First-principles data

LDA run on intermetallic TiRh₇ (space group Fm3̄m, #225) finished: formation energy = -0.34 eV/atom
LDA run on calcium tin antimonide CaSn₂Sb (space group P4/mmm, #123) finished: formation energy = -0.49 eV/atom
SevenNet-0 (machine-learned potential) run on RbKLaYO4 (space group P2/m) finished: formation energy = -2.70 eV/atom
vdW-DF2 run on YAlAs2 (space group P3m1) finished: formation energy = -0.85 eV/atom
r2SCAN run on Sn2Sb3As3 (space group Fmm2) finished: formation energy = 0.02 eV/atom
PET-OMAD-S (machine-learned potential) run on SrCaNH (space group R3m) finished: formation energy = -0.79 eV/atom
r2SCAN run on CdMg2OTe2 (space group C222) finished: formation energy = -1.01 eV/atom
LDA run on Mg2Pd3Sn (space group P-3m1) finished: formation energy = -0.72 eV/atom
HSE06 run on MgPb₂Ge₂S₅ (space group R3m, #160) finished: formation energy = -0.55 eV/atom
HSE06 run on PbSiGe₂ (space group Pmm2, #25) finished: formation energy = 0.24 eV/atom
MS-B86bl run on titanium tin oxide TiSn₃O₈ (space group Immm, #71) finished: formation energy = -1.88 eV/atom
PET-OMat-S (machine-learned potential) run on Mg2CoZnCu2 (space group C2/m) finished: formation energy = -0.10 eV/atom